First-principles data

HSE06 + transition-state theory with a kT/h prefactor predicts that a near-interface Ge dangling bond with two Si and one Ge back-bonds at SiO2 on strain-relaxed Si0.25Ge0.75(001) (1.4 Å into the Si0.25Ge0.75 from interface 1, total charge +1, reaction: Ge-H + H in a bond of the channel → bare Ge + H2) (remark: one path at one site in one model; the reactants have a lower arrangement; this method missed its lab check) has a log10(kf/s⁻¹) with zero-point energy correction at 125 °C of 4.0 and a log10(kf/s⁻¹) with zero-point energy correction at 400 °C of 7.9.

r2SCAN + transition-state theory with a kT/h prefactor gives a Si dangling bond (backed by two Si and one Ge, a model of the Pb1 centre) near the interface of SiO2 on Si0.75Ge0.25(001) with the in-plane lattice parameter of the Si0.75Ge0.25 fixed to that of Si (1.0 Å into the Si0.75Ge0.25 from interface 1, total charge 0, reaction: Si• + H2O → Si-OH + H) (remark: one path at one site in one model; the released atom ends up bonded, not free; an end point may not be fully relaxed; not checked against measurements) a log10(kf/s⁻¹) with zero-point energy correction at 125 °C of -9.2, a log10(kf/s⁻¹) with zero-point energy correction at 400 °C of 0.1, a base-10 logarithm of the reverse rate constant (s⁻¹) including zero-point energy at 125 °C of -9.7 and a base-10 logarithm of the reverse rate constant (s⁻¹) including zero-point energy at 400 °C of -0.2.

r2SCAN + transition-state theory with a kT/h prefactor predicts that a regular C-C bond site near the 4H-SiC/SiO2 interface (polar (0001)/(000-1) faces, model 4) (1.1 Å into the 4H-SiC from interface 1, the Si face, (0001), of 4H-SiC against SiO2, total charge 0, reaction: C-C + H2O → C-OH + H-C) (remark: one path at one site in one model; not checked against measurements) has a log10(kf/s⁻¹) with zero-point energy correction at 125 °C of -29.0, a log10(kf/s⁻¹) with zero-point energy correction at 400 °C of -11.6, a base-10 logarithm of the reverse rate constant (s⁻¹) including zero-point energy at 125 °C of -8.3 and a base-10 logarithm of the reverse rate constant (s⁻¹) including zero-point energy at 400 °C of 0.6.

r2SCAN + transition-state theory with a kT/h prefactor predicts that a Si dangling bond (backed by three Si, a centre of the Pb family) near the interface of Si4O5N2/Si(001) (0.9 Å into the Si from interface 1, total charge -1, reaction: Si-H + H in a bond of the channel → bare Si + H2) (remark: one path at one site in one model; the bonds that change differ from those named; the same calculation in HSE06 missed its lab check) has a log10(kf/s⁻¹) with zero-point energy correction at 125 °C of 6.0 and a log10(kf/s⁻¹) with zero-point energy correction at 400 °C of 9.1.

r2SCAN + transition-state theory with a kT/h prefactor predicts that O-vacancy defect near the interface of an amorphous SiO2 film on amorphous InGaZnO4 (5.9 Å into the amorphous SiO2 from interface 2, total charge 0, reaction: Si-Si + H2 → Si-H + H-Si) (remark: one path at one site in one model; may include a change elsewhere in the stack; not checked against measurements) has a log10(kf/s⁻¹) with zero-point energy correction at 125 °C of -19.3, a log10(kf/s⁻¹) with zero-point energy correction at 400 °C of -5.9, a base-10 logarithm of the reverse rate constant (s⁻¹) including zero-point energy at 125 °C of -11.4 and a base-10 logarithm of the reverse rate constant (s⁻¹) including zero-point energy at 400 °C of -1.2.

r2SCAN+rVV10 + transition-state theory with a kT/h prefactor gives a Ge dangling bond (backed by two Si and one Ge) near the interface of SiO2 on relaxed Si0.5Ge0.5(001) (0.9 Å into the Si0.5Ge0.5 from interface 1, total charge 0, reaction: Ge• + H2 → Ge-H + H) (remark: one path at one site in one model; the released atom ends up bonded, not free; the same calculation in HSE06 missed its lab check) a log10(kf/s⁻¹) with zero-point energy correction at 125 °C of -2.8, a log10(kf/s⁻¹) with zero-point energy correction at 400 °C of 3.9, a base-10 logarithm of the reverse rate constant (s⁻¹) including zero-point energy at 125 °C of 0.5 and a base-10 logarithm of the reverse rate constant (s⁻¹) including zero-point energy at 400 °C of 5.8.

HSE06 + transition-state theory with a kT/h prefactor predicts that a C dangling bond (backed by three C) near the interface of SiO2 on diamond(111) (0.7 Å into the diamond from interface 1, total charge 0, reaction: C• + H2 → C-H + H) (remark: one path at one site in one model; not checked against measurements) has a log10(kf/s⁻¹) with zero-point energy correction at 125 °C of 5.8, a log10(kf/s⁻¹) with zero-point energy correction at 400 °C of 8.9, a base-10 logarithm of the reverse rate constant (s⁻¹) including zero-point energy at 125 °C of 6.3 and a base-10 logarithm of the reverse rate constant (s⁻¹) including zero-point energy at 400 °C of 9.2.

r2SCAN + transition-state theory with a kT/h prefactor gives a Ga dangling bond (backed by two As and one O) near the interface of Al2O3 on Ga-terminated GaAs(001) (0.5 Å into the GaAs from interface 2, the lower cation-terminated (001) face of GaAs against Al2O3, total charge +1, reaction: Ga-H + H in a bond of the channel → bare Ga + H2) (remark: one path at one site in one model; the bonds that change differ from those named; the reactants have a lower arrangement; not checked against measurements) a log10(kf/s⁻¹) with zero-point energy correction at 125 °C of 5.0 and a log10(kf/s⁻¹) with zero-point energy correction at 400 °C of 8.4.

RPBE + transition-state theory with a kT/h prefactor gives an N dangling bond (backed by three Ga) near the interface of Al2SiO5 on GaN(0001) (1.0 Å into the GaN from interface 2, the N face, (000-1), of GaN against Al2SiO5, total charge 0, reaction: N• + H2 → N-H + H) (remark: one path at one site in one model; not checked against measurements) a log10(kf/s⁻¹) with zero-point energy correction at 125 °C of 10.8, a log10(kf/s⁻¹) with zero-point energy correction at 400 °C of 11.9, a base-10 logarithm of the reverse rate constant (s⁻¹) including zero-point energy at 125 °C of 6.8 and a base-10 logarithm of the reverse rate constant (s⁻¹) including zero-point energy at 400 °C of 9.5.

HSE06+D3(BJ) + transition-state theory with a kT/h prefactor gives a regular Hf-O bond near the interface of amorphous HfO2 on monolayer WSe2 (2.4 Å into the amorphous HfO2 from interface 1, total charge 0, reaction: Hf-O + H2O → Hf-OH + H-O) (remark: one path at one site in one model; not checked against measurements) a log10(kf/s⁻¹) with zero-point energy correction at 125 °C of 0.8 and a log10(kf/s⁻¹) with zero-point energy correction at 400 °C of 6.0.

HISS + transition-state theory with a kT/h prefactor predicts that O-vacancy defect near the interface of an amorphous HfO2 film on amorphous In3GaZn2O8 (0.5 Å into the amorphous In3GaZn2O8 from interface 1, total charge +1, reaction: H in the O vacancy → the vacancy + H on a nearby anion) (remark: one path at one site in one model; not checked against measurements) has a log10(kf/s⁻¹) with zero-point energy correction at 125 °C of -6.0 and a log10(kf/s⁻¹) with zero-point energy correction at 400 °C of 2.0.

r2SCAN+rVV10 + transition-state theory with a kT/h prefactor gives host Al-O bond close to the interface of an amorphous HfO2 film on amorphous Al2O3 (0.3 Å into the amorphous Al2O3 from interface 2, total charge 0, reaction: among the atoms of Al-O + H2, a step that breaks H-H and forms Hf-H, Hf-H and O-H) (remark: one path at one site in one model; a more direct path may be much lower; not checked against measurements) a log10(kf/s⁻¹) with zero-point energy correction at 125 °C of -4.8, a log10(kf/s⁻¹) with zero-point energy correction at 400 °C of 2.7, a base-10 logarithm of the reverse rate constant (s⁻¹) including zero-point energy at 125 °C of 8.8 and a base-10 logarithm of the reverse rate constant (s⁻¹) including zero-point energy at 400 °C of 10.7.

RPBE + transition-state theory with a kT/h prefactor predicts that an O dangling bond (backed by two Hf) near the interface of amorphous HfO2 on monolayer WS2 (1.1 Å into the amorphous HfO2 from interface 2, total charge 0, reaction: O-H + H′2 → O-H′ + HH′) (remark: one path at one site in one model; not checked against measurements) has a log10(kf/s⁻¹) with zero-point energy correction at 125 °C of -19.0, a log10(kf/s⁻¹) with zero-point energy correction at 400 °C of -5.7, a base-10 logarithm of the reverse rate constant (s⁻¹) including zero-point energy at 125 °C of -19.0 and a base-10 logarithm of the reverse rate constant (s⁻¹) including zero-point energy at 400 °C of -5.7.

r2SCAN + transition-state theory with a kT/h prefactor predicts that O-vacancy defect near the interface of an amorphous Al2O3 film on amorphous InGaZnO4 (0.4 Å into the amorphous Al2O3 from interface 2, total charge +2, reaction: H in the O vacancy + H on a nearby anion → the vacancy + H2) (remark: one path at one site in one model; not checked against measurements) has a log10(kf/s⁻¹) with zero-point energy correction at 125 °C of -5.1 and a log10(kf/s⁻¹) with zero-point energy correction at 400 °C of 2.5.

RPBE + transition-state theory with a kT/h prefactor predicts that an N dangling bond (backed by three Ga) near the interface of SiO2 on GaN(1-100) (0.7 Å into the GaN from interface 2, total charge 0, reaction: N• + H2 → N-H + H) (remark: one path at one site in one model; not checked against measurements) has a log10(kf/s⁻¹) with zero-point energy correction at 125 °C of 9.1, a log10(kf/s⁻¹) with zero-point energy correction at 400 °C of 10.9, a base-10 logarithm of the reverse rate constant (s⁻¹) including zero-point energy at 125 °C of 6.8 and a base-10 logarithm of the reverse rate constant (s⁻¹) including zero-point energy at 400 °C of 9.5.

HSE06 + transition-state theory with a kT/h prefactor gives an O vacancy near the interface of amorphous Al2O3 on β-Ga2O3(-201) (1.1 Å into the β-Ga2O3 from interface 1, total charge +1, reaction: H in the O vacancy → the vacancy + H on a nearby anion) (remark: one path at one site in one model; not checked against measurements) a log10(kf/s⁻¹) with zero-point energy correction at 125 °C of -5.6 and a log10(kf/s⁻¹) with zero-point energy correction at 400 °C of 2.2.

HISS + transition-state theory with a kT/h prefactor gives a regular Al-O bond near the interface of amorphous Al2O3 on amorphous InGaZn4O7 (2.9 Å into the amorphous Al2O3 from interface 1, total charge 0, reaction: Al-O + H2O → Al-OH + H-O) (remark: one path at one site in one model; the bonds that change differ from those named; more than one step, with one saddle converged; not checked against measurements) a log10(kf/s⁻¹) with zero-point energy correction at 125 °C of -2.8, a log10(kf/s⁻¹) with zero-point energy correction at 400 °C of 3.9, a base-10 logarithm of the reverse rate constant (s⁻¹) including zero-point energy at 125 °C of 1.0 and a base-10 logarithm of the reverse rate constant (s⁻¹) including zero-point energy at 400 °C of 6.1.

HISS + transition-state theory with a kT/h prefactor gives the As_2O≡Ga• defect near the interface of Al2O3 on cation-ended In0.5Ga0.5As(001) (0.5 Å into the In0.5Ga0.5As from interface 2, the lower cation-terminated (001) face of In0.5Ga0.5As against Al2O3, total charge 0, reaction: Ga-H → H in one of that atom's back bonds) (remark: one path at one site in one model; the bonds that change differ from those named; not checked against measurements) a log10(kf/s⁻¹) with zero-point energy correction at 125 °C of -8.8, a log10(kf/s⁻¹) with zero-point energy correction at 400 °C of 0.3, a base-10 logarithm of the reverse rate constant (s⁻¹) including zero-point energy at 125 °C of 2.1 and a base-10 logarithm of the reverse rate constant (s⁻¹) including zero-point energy at 400 °C of 6.7.

HSE06 + transition-state theory with a kT/h prefactor gives O-vacancy defect near the interface of an amorphous HfO2 film on amorphous InGaZnO4 (6.7 Å into the amorphous InGaZnO4 from interface 2, total charge +1, reaction: H in the O vacancy → the vacancy + H on a nearby anion) (remark: one path at one site in one model; not checked against measurements) a log10(kf/s⁻¹) with zero-point energy correction at 125 °C of -5.7, a log10(kf/s⁻¹) with zero-point energy correction at 400 °C of 2.1, a base-10 logarithm of the reverse rate constant (s⁻¹) including zero-point energy at 125 °C of 3.7 and a base-10 logarithm of the reverse rate constant (s⁻¹) including zero-point energy at 400 °C of 7.7.

LC-ωPBE + transition-state theory with a kT/h prefactor predicts that a Ge dangling bond (backed by three Ge) near the interface of SiO2 on Ge(001) (0.7 Å into the Ge from interface 1, total charge 0, reaction: Ge• + HF → Ge-F + H) (remark: one path at one site in one model; the released atom ends up bonded, not free; an end point may not be fully relaxed; not checked against measurements) has a log10(kf/s⁻¹) with zero-point energy correction at 125 °C of -8.6, a log10(kf/s⁻¹) with zero-point energy correction at 400 °C of 0.4, a base-10 logarithm of the reverse rate constant (s⁻¹) including zero-point energy at 125 °C of -4.8 and a base-10 logarithm of the reverse rate constant (s⁻¹) including zero-point energy at 400 °C of 2.7.

r2SCAN + transition-state theory with a kT/h prefactor predicts that near-interface trivalent silicon (two Si back bonds, one O back bond), Al2O3 on Si(001) (0.6 Å into the Si from interface 1, the upper (001) face of Si against Al2O3, total charge 0, reaction: Si-H → H in one of that atom's back bonds) (remark: one path at one site in one model; the same calculation in HSE06 missed its lab check) has a log10(kf/s⁻¹) with zero-point energy correction at 125 °C of -11.5 and a log10(kf/s⁻¹) with zero-point energy correction at 400 °C of -1.3.

r2SCAN + transition-state theory with a kT/h prefactor predicts that a •N≡Si2Ga center near the Si3N4 interface with polar Al0.25Ga0.75N surfaces (1.4 Å into the amorphous Si3N4 from interface 1, the metal face, (0001), of Al0.25Ga0.75N against Si3N4, total charge +1, reaction: N-H + H on an anion → bare N + H2) (remark: one path at one site in one model; a lower spin state wasn't relaxed; not checked against measurements) has a log10(kf/s⁻¹) with zero-point energy correction at 125 °C of -40.6 and a log10(kf/s⁻¹) with zero-point energy correction at 400 °C of -18.5.

HSE06 + transition-state theory with a kT/h prefactor gives O-vacancy defect near the interface of an amorphous Al2O3 film on amorphous In3GaZn2O8 (2.4 Å into the amorphous In3GaZn2O8 from interface 2, total charge +2, reaction: H in the O vacancy + H on a nearby anion → the vacancy + H2) (remark: one path at one site in one model; not checked against measurements) a log10(kf/s⁻¹) with zero-point energy correction at 125 °C of 0.4, a log10(kf/s⁻¹) with zero-point energy correction at 400 °C of 5.8, a base-10 logarithm of the reverse rate constant (s⁻¹) including zero-point energy at 125 °C of 8.6 and a base-10 logarithm of the reverse rate constant (s⁻¹) including zero-point energy at 400 °C of 10.6.

r2SCAN + transition-state theory with a kT/h prefactor gives a Ge dangling bond back-bonded to three Ge atoms near the GeO2/Ge(001) interface (1.5 Å into the Ge from interface 2, total charge +1, reaction: Ge-H + H in a bond of the channel → bare Ge + H2) (remark: one path at one site in one model; the reactants have a lower arrangement; not checked against measurements) a log10(kf/s⁻¹) with zero-point energy correction at 125 °C of 3.5 and a log10(kf/s⁻¹) with zero-point energy correction at 400 °C of 7.6.

r2SCAN+rVV10 + transition-state theory with a kT/h prefactor gives a Si dangling bond with two Ge back bonds and one O back bond near the interface between a HfO2/SiO2 stack and Si0.75Ge0.25(001) strained to the Si lattice constant (0.4 Å into the Si0.75Ge0.25 from interface 4, the lower (001) face of Si0.75Ge0.25 against SiO2, total charge 0, reaction: Si-H + NH3 → Si-NH2 + H2) (remark: one path at one site in one model; not checked against measurements) a log10(kf/s⁻¹) with zero-point energy correction at 125 °C of -19.8 and a log10(kf/s⁻¹) with zero-point energy correction at 400 °C of -6.2.

r2SCAN + transition-state theory with a kT/h prefactor gives Si DB with Si_2O backbonding near the interface of Hf0.5Zr0.5O2/SiO2/Si(001) (0.5 Å into the Si from interface 4, the lower (001) face of Si against SiO2, total charge 0, reaction: Si• + H2 → Si-H + H) (remark: one path at one site in one model; the released atom ends up bonded, not free; the same calculation in HSE06 missed its lab check) a log10(kf/s⁻¹) with zero-point energy correction at 125 °C of 1.1, a log10(kf/s⁻¹) with zero-point energy correction at 400 °C of 6.1, a base-10 logarithm of the reverse rate constant (s⁻¹) including zero-point energy at 125 °C of -2.8 and a base-10 logarithm of the reverse rate constant (s⁻¹) including zero-point energy at 400 °C of 3.9.

r2SCAN + transition-state theory with a kT/h prefactor gives an O vacancy near the interface of amorphous Al2O3 on amorphous InGa3Zn2O8 (4.9 Å into the amorphous InGa3Zn2O8 from interface 1, total charge +1, reaction: H in the O vacancy → the vacancy + H on a nearby anion) (remark: one path at one site in one model; not checked against measurements) a log10(kf/s⁻¹) with zero-point energy correction at 125 °C of 4.5, a log10(kf/s⁻¹) with zero-point energy correction at 400 °C of 8.2, a base-10 logarithm of the reverse rate constant (s⁻¹) including zero-point energy at 125 °C of 6.4 and a base-10 logarithm of the reverse rate constant (s⁻¹) including zero-point energy at 400 °C of 9.3.

LC-ωPBE + transition-state theory with a kT/h prefactor gives a silicon dangling bond back-bonded to three nitrogen atoms near the interface of Si3N4 on polar GaN faces (1.0 Å into the amorphous Si3N4 from interface 2, the N face, (000-1), of GaN against Si3N4, total charge 0, reaction: Si• + HF → Si-F + H) (remark: one path at one site in one model; the released atom ends up bonded, not free; not checked against measurements) a log10(kf/s⁻¹) with zero-point energy correction at 125 °C of 9.6 and a log10(kf/s⁻¹) with zero-point energy correction at 400 °C of 11.2.

HISS + transition-state theory with a kT/h prefactor predicts that an O vacancy near the interface of HfO2/SiO2 on Si(001) (1.6 Å into the amorphous HfO2 from interface 2, the first interface of SiO2 with HfO2, total charge +1, reaction: H in the O vacancy → the vacancy + H on a nearby anion) (remark: one path at one site in one model; not checked against measurements) has a log10(kf/s⁻¹) with zero-point energy correction at 125 °C of -25.7, a log10(kf/s⁻¹) with zero-point energy correction at 400 °C of -9.7, a base-10 logarithm of the reverse rate constant (s⁻¹) including zero-point energy at 125 °C of 4.5 and a base-10 logarithm of the reverse rate constant (s⁻¹) including zero-point energy at 400 °C of 8.2.

r2SCAN + transition-state theory with a kT/h prefactor gives a normal Si–Si bond close to the interface between a nitrided SiO2 film and a (001)-oriented Si substrate (1.2 Å into the Si from interface 1, total charge +1, reaction: Si-H-Si → Si-Si + H on a nearby anion) (remark: one path at one site in one model; not checked against measurements) a log10(kf/s⁻¹) with zero-point energy correction at 125 °C of -13.1, a log10(kf/s⁻¹) with zero-point energy correction at 400 °C of -2.2, a base-10 logarithm of the reverse rate constant (s⁻¹) including zero-point energy at 125 °C of -4.7 and a base-10 logarithm of the reverse rate constant (s⁻¹) including zero-point energy at 400 °C of 2.7.

LC-ωPBE + transition-state theory with a kT/h prefactor gives near-interface trivalent silicon (two Si back bonds, one O back bond), HfO2 on Si(001) (0.4 Å into the Si from interface 1, the upper (001) face of Si against HfO2, total charge 0, reaction: Si• + H2 → Si-H + H) (remark: one path at one site in one model; the released atom ends up bonded, not free; an end point may not be fully relaxed; more than one step, with one saddle converged; the same calculation in HSE06 missed its lab check) a log10(kf/s⁻¹) with zero-point energy correction at 125 °C of 5.3 and a log10(kf/s⁻¹) with zero-point energy correction at 400 °C of 8.6.

r2SCAN+rVV10 + transition-state theory with a kT/h prefactor gives host Zr-O bond close to the interface of an amorphous ZrO2 film on amorphous SiO2 (2.1 Å into the amorphous ZrO2 from interface 1, total charge 0, reaction: Zr-O + H2O → Zr-OH + H-O) (remark: one path at one site in one model; the bonds that change differ from those named; an end point may not be fully relaxed; may include a change elsewhere in the stack; more than one step, with one saddle converged; not checked against measurements) a log10(kf/s⁻¹) with zero-point energy correction at 125 °C of -9.5 and a log10(kf/s⁻¹) with zero-point energy correction at 400 °C of -0.1.